Computed values

| compound | case | functional | remark | result |
|---|---|---|---|---|
| Fm$\bar{3}$m Pd(100) on a R3c LiNbO$_3$(11$\bar{2}$0) substrate | - | r²SCAN+rVV10 | this method failed a lab check: work of separation | work of separation 1.23 J m⁻² |
| C2/m Ta$_2$Te$_3$(20$\bar{1}$) on a Cm AlGa$_3$N$_4$(010) [wurtzite (11-20)] substrate | - | r²SCAN+rVV10 | this method failed a lab check: work of separation | work of separation 0.35 J m⁻² |
| V$_3$Ta–Al$_2$O$_3$ interface | - | r²SCAN with HSE06 band edges | a learned potential made the glass; doubtful | hole barrier height 4.574 eV |
| I-42d SiO2(001) on Fm-3m NaCl(100) | - | r²SCAN+rVV10 | - | work of separation 0.44 J m⁻²; shortest interatomic distance across the interface 2.08 Å; interface dipole potential step ΔV 1.67 eV |
| Im$\bar{3}$m Ir$_3$Ge$_7$(100) on a Fm$\bar{3}$m Au(100) substrate | - | r²SCAN+rVV10 | - | work of separation 2.20 J m⁻²; shortest interatomic distance across the interface 2.60 Å; interfacial contact potential -0.44 eV |
| β-Ga$_2$O$_3$(100) covered by FePt$_3$ | - | r²SCAN with HSE06 band edges | this method failed its lab check | electron barrier height 1.16 eV; hole barrier height 3.03 eV |
| Sc-for-Ni substitution at the NiSi/Si interface, NiSi(001) ∥ Si(001) | sheet concentration of 1.12×10¹⁴ atoms/cm² | DFT (r2SCAN) | another sort of site lies lower; a nearly equal site gives another shift; the contact is strongly strained; an idealized interface; this method failed its lab check | dopant energy on the Si sublattice deep inside NiSi, relative to the primary interface site 1.66 eV |
| 6H-SiC(0001) covered by Gd | - | r²SCAN with HSE06 band edges | this method failed its lab check; 4f levels left out | electron barrier height 0.98 eV; hole barrier height 1.92 eV |
| a-SiO$_2$/largely crystalline HfO$_2$ stack with a dipole layer of 50% Al/50% Y oxide | - | DFT (r2SCAN) | a learned potential made the glass | threshold voltage shift -0.181 V; added thickness 2.247 Å; per-cation energy referenced to the corresponding crystalline oxide 0.143 eV |
| Immm Rb$_2$PtS$_2$(001)/Pbcn Rh$_2$O$_3$(100) junction | - | r²SCAN+rVV10 with HSE06 band edges | - | valence band discontinuity ΔE$_v$ (positive if higher in Rb$_2$PtS$_2$) -0.82 eV; conduction band discontinuity ΔE$_c$ (positive if higher in Rb$_2$PtS$_2$) -0.97 eV |
| Zr2Rh on 3C-SiC(001) | - | DFT (r2SCAN) | - | interface energy per unit area 1.31 J m⁻² |
| crystalline Ta$_3$HfN$_4$–ZrO$_2$ interface, with 2 O/nm² at the interface | - | DFT (r2SCAN) | a learned potential made the glass; this method failed its lab check | effective work function (EWF) 4.609 eV |
| P6$_3$/mmc Ti$_2$GaN(0001)/Pnma YScO$_3$(100) stack | - | r²SCAN+rVV10 with HSE06 band edges | this method failed a lab check: a barrier's change between two metals on one substrate | electron barrier height 1.25 eV; hole barrier height 5.05 eV |
| crystalline Ta3ZrN4 on amorphous ZrO2 with 2 O/nm² between them | - | DFT (r2SCAN) | a learned potential made the glass | Φ$_m$ of the separated electrode 5.514 eV; W$_{sep}$ (unrelaxed) 2.263 J m⁻² |
| crystalline NbZrC$_2$–HfO$_2$ interface | - | r²SCAN with HSE06 band edges | a learned potential made the glass; doubtful | hole barrier height 3.889 eV |
| P6$_3$/mmc MoS$_2$(0001)/P$\bar{3}$m1 Ge$_2$As$_2$Te$_5$(0001) junction | - | r²SCAN+rVV10 with HSE06 band edges | - | valence band discontinuity ΔE$_v$ (positive if higher in MoS$_2$) -0.72 eV; conduction band discontinuity ΔE$_c$ (positive if higher in MoS$_2$) 0.28 eV |
| junction between In$_{0.5625}$Al$_{0.25}$Ga$_{0.1875}$As and GaAsSb (56.25% Sb) on a (001) GaAs$_{0.4375}$Sb$_{0.5625}$ substrate | - | HSE06+SOC | - | conduction band discontinuity ΔE$_c$ (positive if higher in GaAs$_{0.4375}$Sb$_{0.5625}$) 0.275 eV; valence band discontinuity ΔE$_v$ (positive if higher in In$_{0.5625}$Al$_{0.25}$Ga$_{0.1875}$As) -0.558 eV; calculated band gap of In$_{0.5625}$Al$_{0.25}$Ga$_{0.1875}$As 0.959 eV; calculated band gap of GaAs$_{0.4375}$Sb$_{0.5625}$ 0.675 eV |
| Fm-3m Co(100) on P63mc AlN(10-10) | - | r²SCAN+rVV10 | - | shortest interatomic distance across the interface 2.05 Å; interface dipole potential step ΔV 0.33 eV |
| P-4m2 AlInAs2(001) [zincblende (100)] on I4/mcm Ba3TiS5(001) | - | r²SCAN+rVV10 with HSE06 band edges | - | valence band discontinuity ΔE$_v$ (positive if higher in AlInAs$_2$) -0.23 eV; conduction band discontinuity ΔE$_c$ (positive if higher in AlInAs$_2$) -1.03 eV |
| monolayer MoSSe stacked on monolayer antimonene | - | r²SCAN+rVV10 | - | interlayer adhesion energy 13.85 meV Å⁻²; d$_{int}$ 3.699 Å; potential step due to the interface dipole 0.002 eV |
| Si$_{0.7}$La$_{0.3}$O$_{1.85}$ on a single-layer WS$_2$ substrate | - | dielectric-dependent PBE0 | a learned potential made the glass; this method failed its lab check | calculated insulator band gap 7.901 eV |
| Pt(111) on C(001) (diamond structure) | - | r²SCAN+rVV10 with HSE06 band edges | - | electron barrier height 4.50 eV |
| Ga$_2$Mg$_2$O$_5$ on a GaN substrate | - | r²SCAN with hybrid band edges | a learned potential made the glass | valence band offset (VBO, barrier for holes) 1.547 eV |
| AlGaN$_2$(0001) covered by Ti$_3$Ga | - | DFT (r2SCAN) | - | interface energy per unit area -2.72 J m⁻² |